hybrid DFT (HSE06) predicts that Fe$_{5}$Co$_{6}$In [Immm] (-1.6% biaxial strain in the (001) plane) has a total magnetic moment per atom of 2.08 μB per atom.
PET-MAD-S 1.6 (machine-learned potential) gives Cd3W2N6 [I4/mmm] a formation enthalpy of 0.02 eV/atom.
DFT-PBEsol predicts that W$_{2}$MoCo$_{2}$Si$_{4}$ [P3m1] has a wavenumber of the lowest-lying optical phonon at the Brillouin zone centre (negative if imaginary) of 82.59 cm⁻¹.
DFT (r2SCAN) gives AuSnBi [C2] a cell volume per atom of 27.2 Å^3/atom.
DFT-PBEsol gives MgAg2SnS4 [I222] a m$_{h}$* (harmonic average over directions) of 0.441 mₑ.
DFT-PBEsol predicts that LiSb$_{3}$O$_{4}$Cl$_{2}$ [Amm2] has a m$_{h}$* (harmonic average over directions) of 0.834 mₑ, an arithmetic mean of the Voigt and Reuss shear moduli of 27.06 GPa, a Hill Young's modulus E$_{H}$ of 69.85 GPa, a Poisson's ratio (Voigt–Reuss–Hill average) of 0.291 and a polycrystalline P-wave velocity of 4.194 km/s.
DFT (r2SCAN) predicts that Cu$_{2}$ZnGaTe$_{4}$ [I-4] (+1% uniaxial strain along [100]) has a calculated energy band gap of 0.00 eV.
HISS gives Ta$_{6}$W$_{5}$Nb [Immm] a cell volume per atom of 16.9 Å^3/atom.